Computed values

compound  case  functional  remark  result
AlN(10-10), with one F on each top Al and one H on each top N  Cl atom (bonded to Al of the surface; accepting an H bond from N) of reacted SiH2Cl2 (split into ClFH2Si (with F from the slab, with no bond to the surface) and Cl (on Al)), coverage 1.08 per nm²  HSE06 ΔSCF on r²SCAN+rVV10 geometries  not checked against measurements; other products may be lower  core-level Cl 2p3/2 binding-energy shift (relative to Cl bonded to Si in gaseous SiH2Cl2) -1.19 eV
GaN(10-10) (clean surface)  Cl atom (bonded to Si; Cl-Si 2.03 Å) of intact adsorbed Si2Cl6, coverage 1.01 per nm²  PBEsol ΔSCF on r²SCAN+rVV10 geometries  not checked against measurements; partly dissociated, with a bond stretched by over 18%; at best metastable, as a reacted form is lower  core-level Cl 2p3/2 binding-energy shift (relative to Cl bonded to Si in gaseous Si2Cl6) -1.19 eV
bare β-Ga2O3(010)  Cl atom (in Cl2HSi; bonded to Si, and to Ga of the surface) of reacted SiHCl3 (split into Cl2HSi (on Ga and O) and Cl (on Ga)), coverage 0.73 per nm²  PBEsol ΔSCF on r²SCAN+rVV10 geometries  not checked against measurements; the surface is metastable, as it has a lower form; other products may be lower  core-level Cl 2p3/2 binding-energy shift (relative to Cl bonded to Si in gaseous SiHCl3) -0.05 eV
bare α-Al2O3(0001)  Cl atom (bonded to Ta; Cl-Ta 2.44 Å) of intact adsorbed TaCl5, coverage 0.73 per nm²  PBEsol ΔSCF on r²SCAN+rVV10 geometries  not checked against measurements  core-level Cl 2p3/2 binding-energy shift (relative to Cl bonded to Ta in gaseous TaCl5, a mean over 5 such atoms) -3.02 eV
bare Ti(0001) surface  Cl atom (in Cl2Hf; bonded to Hf, and to 2 Ti of the surface; one of 2 alike) of reacted HfCl4 (split into Cl2Hf (on Ti) and 2 × Cl (on Ti)), coverage 0.84 per nm²  PBEsol ΔSCF on r²SCAN+rVV10 geometries  not checked against measurements; other products may be lower  core-level Cl 2p3/2 binding-energy shift (relative to Cl bonded to Hf in gaseous HfCl4, after adding the adsorbate-free surface's work function) -1.87 eV
bare Co(0001)  Cl atom (in Cl4W; bonded to W, and to 2 Co of the surface; Cl-W 2.40 Å, Cl-surface Co 2.53 to 2.61 Å) of reacted WCl6 (split into Cl4W (on Co) and 2 × Cl (on Co)), coverage 1.19 per nm²  r²SCAN ΔSCF on r²SCAN+rVV10 geometries  not checked against measurements; other products may be lower  core-level Cl 2p3/2 binding-energy shift (relative to Cl bonded to W in gaseous WCl6, after adding the adsorbate-free surface's work function) -2.02 eV; initial-state part of the Cl 2p3/2 shift (relative to Cl bonded to W in gaseous WCl6, after adding the adsorbate-free surface's work function) 0.27 eV; final-state (screening) part of the Cl 2p3/2 shift (relative to Cl bonded to W in gaseous WCl6, after adding the adsorbate-free surface's work function) -2.29 eV
GaAs(110) with 1 ML of OH on Ga and 1 ML of H on As (1 ML = one per top-layer atom of that element)  Cl atom (in Cl5Si2; bonded to Si; one of 5 alike) of the adsorbed product of the step O-H* + Si2Cl6 → O-Si(SiCl3)Cl2* + HCl (SiCl3 = trichlorosilyl), coverage 0.74 per nm²  HSE06 ΔSCF on r²SCAN+rVV10 geometries  not checked against measurements; the surface is metastable, as it has a lower form; the product may have lower forms  core-level Cl 2p3/2 binding-energy shift (relative to Cl bonded to Si in gaseous Si2Cl6) -1.15 eV
bare monoclinic ZrO2(-111)  Cl atom (bonded to Al) of intact adsorbed AlCl3, coverage 0.75 per nm²  r²SCAN ΔSCF on r²SCAN+rVV10 geometries  not checked against measurements; at best metastable, as a reacted form is lower  core-level Cl 2p3/2 binding-energy shift (relative to Cl bonded to Al in gaseous AlCl3) -2.42 eV; initial-state part of the Cl 2p3/2 shift (relative to Cl bonded to Al in gaseous AlCl3) -1.42 eV; final-state (screening) part of the Cl 2p3/2 shift (relative to Cl bonded to Al in gaseous AlCl3) -1.00 eV